Simulation summary

| Crystal | Symmetry | Case | Functional | Result |
|---|---|---|---|---|
| HfO2 | #137 | (001) slab, top layer O, then Hf | DFT (r2SCAN) | outer atoms move out from slab middle (O) 0.02 Å |
| BaHo2PdO5 | #127 | (100) slab, top layer Ho, then 2 O | DFT (r2SCAN) | outer atoms move out from slab middle (Ho) -0.29 Å |
| 2H-BaNiO3 | #194 | (11-20) slab, top layer O, then BaNiO | r2SCAN+U | outer atoms move out from slab middle (O) -0.14 Å |
| SrZnTeO5 | C2/c | (110) surface, ending in SrO over Zn | DFT (r2SCAN) | outer atoms move out from slab middle (Sr) -0.11 Å; outer atoms move out from slab middle (O) -0.04 Å |